First-principles data

| formula | space group | case | functional | remark | result |
|---|---|---|---|---|---|
| LaSbO4 | P2_1/c | N replacing O (N_O), on the 4e position, fractional coordinates 0.26, 0.56, 0.47 | r2SCAN with HSE06 band edges | - | PL FWHM (300 K, electron capture, initial charge 0) 0.68 eV |
| CdMgSi2P4 | I-4 | vacancy on the P sublattice (V_P) | r2SCAN with HSE06 band edges | - | PL FWHM (300 K, electron capture, initial charge +1) 0.32 eV |
| Sr6YAlB6O18 | R-3 | Li replacing Sr (Li_Sr) | r2SCAN with HSE06 band edges | further charges may be stable | PL FWHM (300 K, electron capture, initial charge 0) 0.82 eV |
| marcasite-type FeP2 | - | C replacing P (C_P) | r2SCAN with HSE06 band edges | further charges may be stable | emission linewidth at 300 K for hole capture by the -1 charge state 0.26 eV |
| Sr3P6O6N8 | P-3 | S replacing N (S_N), Wyckoff site 6g, x = 0.03, y = 0.33, z = 0.39 | r2SCAN with HSE06 band edges | further charges may be stable | emission linewidth at 300 K for hole capture by the -1 charge state 0.78 eV |
| Y4GeO8 | Pnma | Mg replacing Y (Mg_Y), crystallographic site 8d, x/a = 0.1, y/b = 0.01, z/c = 0.53 | r2SCAN with HSE06 band edges | - | PL FWHM (300 K, electron capture, initial charge 0) 0.79 eV |
| AgMgVO4 (silver magnesium vanadium oxide) | Pnma | vacancy on the Ag sublattice (v_Ag) | r2SCAN with HSE06 band edges | further charges may be stable | PL FWHM (300 K, electron capture, initial charge 0) 0.59 eV |
| orthorhombic ZrPbO3 | - | Fe replacing Zr (Fe_Zr) | hybrid DFT (HSE06) | - | emission linewidth at 300 K for hole capture by the -2 charge state 0.66 eV |